Y2Pd3Pt3Si (P1)
functional: DFT (r2SCAN)
remark: doubtful: the cell and its end members may not have kept one structure
enthalpy of mixing ΔH_mix from the R-3m end members Y2Pt6Si and Y2Pd6Si: -19.66 meV/atom